Crystal & Case & Theory & Remark & Result \\
\hline
amorphous Hf2Si2O5N2 & reaction Si-N + H2 → Si-H + H-N of one molecule with one Si-N bond, at one 1.71 Å bond picked for a low transition state, with the attacked Si bonded to 2 O and 2 N, and the leaving N to 1 Si and 3 Hf at angles of 84°, 123° and 134° to the bond & PBE0-D3(BJ) on r2SCAN+rVV10 geometries & a learned potential made the glass; the attacked bond doesn't fully break & calculated gap of the cell at Γ (in the product) 4.78 eV \\
glassy Al$_3$O$_3$N & reaction Al-O + H2 → Al-H + H-O of one molecule with one Al-O bond, at one 1.78 Å bond picked for a low product, with the attacked Al bonded to 4 O and 1 N, and the leaving O to 3 Al at angles of 131° and 134° to the bond & PBE0-D3(BJ) on r2SCAN+rVV10 geometries & a learned potential made the glass & calculated gap of the cell at Γ (before the molecule comes) 5.47 eV; calculated gap of the cell at Γ (with the molecule beside it, before it reacts) 5.63 eV \\
amorphous HfSiO4 & reaction Si-O + HBr → Si-Br + H-O of one molecule with one Si-O bond, at one 1.63 Å bond picked as typical, with the attacked Si bonded to 4 O, and the leaving O to 1 Si and 1 Hf at an angle of 137° to the bond & PBE0-D3(BJ) on r2SCAN+rVV10 geometries & a learned potential made the glass; the molecule splits at another bond first & calculated gap of the cell at Γ (in the product) 6.88 eV \\
glassy SnO$_2$ & reaction Sn-O + HBr → Sn-Br + H-O of one molecule with one Sn-O bond, single 2.04 Å bond picked for low TS energy, attacked Sn 6-fold coordinated by O, leaving O 3-fold coordinated by Sn with its other bonds at 100° and 121° to this one & r2SCAN+rVV10 & a learned potential made the glass; the molecule splits at another bond first; the attacked bond doesn't fully break & calculated gap of the cell at Γ (in the product) 0.80 eV \\
phosphosilicate glass with one P to eight Si (modelled as Si32P4O74) & reaction P-O + CH3OH → P-OCH3 + H-O of one molecule with one P-O bond, at one 1.59 Å bond picked for a low product, with the attacked P bonded to 4 O, and the leaving O to 2 P at an angle of 132° to the bond & PBE0-D3(BJ) on r2SCAN+rVV10 geometries & the glass is a bond-switching model; the highest of 2 saddles; the H passes by way of another atom; a higher saddle may lie on the way & calculated gap of the cell at Γ (at the transition state) 7.26 eV \\
borophosphosilicate glass with three B and two P to 14 Si (modelled as Si28B6P4O75) & reaction Si-O + HCl → Si-Cl + H-O of one molecule with one Si-O bond, at one 1.62 Å bond picked for a low transition state, with the attacked Si bonded to 4 O, and the leaving O to 2 Si at an angle of 137° to the bond & PBE0-D3(BJ) on r2SCAN+rVV10 geometries & the glass is a bond-switching model; a higher saddle may lie on the way & calculated gap of the cell at Γ (at the transition state) 7.73 eV \\
glassy Na$_2$Si$_2$O$_5$ & reaction Na-O + HF → Na-F + H-O of one molecule with one Na-O bond, attack at Na in 5-fold O coordination, breaking a typical 2.23 Å bond to O, which has 1 Si and 3 Na nearest neighbors and bond angles of 97°, 97° and 134° with that bond & PBE0-D3(BJ) on r2SCAN+rVV10 geometries & a learned potential made the glass & calculated gap of the cell at Γ (before the molecule comes) 6.20 eV \\
glassy InGaZnO$_4$ & reaction Zn-O + H2S → Zn-SH + H-O of one molecule with one Zn-O bond, at one 2 Å bond picked for a low transition state, with the attacked Zn bonded to 4 O, and the leaving O to 1 Ga, 2 Zn and 1 In at angles of 111°, 120° and 122° to the bond & PBE0-D3(BJ) on r2SCAN+rVV10 geometries & a learned potential made the glass & calculated gap of the cell at Γ (before the molecule comes) 3.24 eV; calculated gap of the cell at Γ (with the molecule beside it, before it reacts) 3.20 eV \\
glassy SrTiO$_3$ & reaction Sr-O + NH3 → Sr-NH2 + H-O of one molecule with one Sr-O bond, single 2.41 Å bond chosen for low E$_{TS}$, 7 O around the attacked Sr, 2 Ti and 1 Sr around the leaving O, whose other bonds make 106° and 159° with this one & PBE0-D3(BJ) on r2SCAN+rVV10 geometries & a learned potential made the glass & calculated gap of the cell at Γ (before the molecule comes) 5.65 eV; calculated gap of the cell at Γ (with the molecule beside it, before it reacts) 5.52 eV \\